{"formula": "monoclinic Hf3Fe8Ga", "sg": "Cm", "case": "neutral hafnium vacancy defect (next to 12 Fe, 3 Ga and 1 Hf), 36-atom supercell, referenced to the pure elements", "xc": "r²SCAN", "remark": "doubtful", "formation enthalpy [eV]": 3.75}
{"formula": "trigonal PtNiCu2Al6", "sg": "P3m1", "case": "neutral copper vacancy defect (next to 8 Al and 3 Pt), 30-atom supercell, referenced to the pure elements", "xc": "r2SCAN+SOC", "formation enthalpy [eV]": 0.79}
{"formula": "Cd8S6SeTe", "sg": "R3m", "case": "neutral Cd vacancy (site 7 of 8), 48-atom cell, from the pure elements", "xc": "LDA", "remark": "doubtful: it includes the strain energy of another functional's geometry", "formation enthalpy [eV]": 3.82}
{"formula": "GaAl3N3P", "sg": "Amm2", "case": "neutral P vacancy, 64-atom cell, from the pure elements", "xc": "MACE-MPA-0 (machine-learned potential)", "formation enthalpy [eV]": 0.08}
{"formula": "triclinic Pb3CdSn3Te7", "sg": "P1", "case": "neutral tellurium-on-lead antisite (site 2 of 3), 28-atom supercell, referenced to the pure elements", "xc": "HSE", "remark": "doubtful: it includes the strain energy of another functional's geometry", "formation enthalpy [eV]": 1.49}
{"formula": "monoclinic La3InO3", "sg": "C2/m", "case": "neutral indium vacancy defect, 28-atom supercell, referenced to the pure elements", "xc": "GGA-PBEsol", "remark": "doubtful: it relaxed to a cell whose proportions differ from the given one's by over 8%", "formation enthalpy [eV]": 1.75}
{"formula": "Zr4SnSe5Te5", "sg": "P3m1", "case": "neutral Sn-on-Te antisite (site 4 of 5), 45-atom cell, from the pure elements", "xc": "HSE06+D3(BJ)", "remark": "doubtful: it includes the strain energy of another functional's geometry", "formation enthalpy [eV]": 2.98}
{"formula": "cubic ZrIrCo4", "sg": "F-43m", "case": "neutral cobalt-on-iridium antisite, 24-atom supercell, referenced to the pure elements", "xc": "vdW-DF", "remark": "doubtful: it includes the strain energy of another functional's geometry", "formation enthalpy [eV]": 0.67}
{"formula": "trigonal Ge2SSe", "sg": "P3m1", "case": "neutral sulfur-on-selenium antisite (site 1 of 3), 48-atom supercell, referenced to the pure elements", "xc": "MACE-MPA-0 (machine-learned potential)", "formation enthalpy [eV]": -0.01}
{"formula": "trigonal TaPt2S2Se4", "sg": "P3m1", "case": "neutral tantalum-on-platinum antisite (next to 3 S and 3 Se), 36-atom supercell, referenced to the pure elements", "xc": "HSE06+D3(BJ)", "remark": "doubtful: it includes the strain energy of another functional's geometry", "formation enthalpy [eV]": -0.77}
{"formula": "orthorhombic NbW6Mo5", "sg": "Immm", "case": "neutral molybdenum vacancy defect (site 1 of 3), 24-atom supercell, referenced to the pure elements", "xc": "r²SCAN", "formation enthalpy [eV]": 4.17}
{"formula": "Sc3ZrCo8", "sg": "R3m", "case": "neutral Co vacancy (site 2 of 4), 36-atom cell, from the pure elements", "xc": "SevenNet-l3i5 (machine-learned potential)", "formation enthalpy [eV]": 1.61}